{"formula": "ordered GaP₀.₅As₀.₅", "sg": "P-4m2", "case": "in the In₂PAs lattice", "xc": "GFN1-xTB (tight binding)", "bulk modulus [GPa]": 28}
{"formula": "Zr₂MoN₃", "sg": "P-3m1", "xc": "SevenNet-0 (machine-learned potential)", "bulk modulus [GPa]": 266}
{"formula": "Li₂Ag₂SeTe", "sg": "P4mm", "xc": "PBEsol", "bulk modulus [GPa]": 43}
{"formula": "Mn₂PtNi", "sg": "Pmmm", "xc": "PET-OMat-S (machine-learned potential)", "bulk modulus [GPa]": 139}
{"formula": "IrCu", "sg": "P-6m2", "xc": "PET-OMat-S (machine-learned potential)", "bulk modulus [GPa]": 222}
{"formula": "Ti₃Si₃N₈", "sg": "P-6", "xc": "PET-OMat-S+D3(BJ) (machine-learned potential)", "bulk modulus [GPa]": 177}
{"formula": "VSiC₂", "sg": "P3m1", "xc": "PET-MAD-S 1.6 (machine-learned potential)", "bulk modulus [GPa]": 214}
{"formula": "ordered Sc₀.₈Al₀.₂N", "sg": "I4/mmm", "xc": "SevenNet-l3i5 (machine-learned potential)", "bulk modulus [GPa]": 208}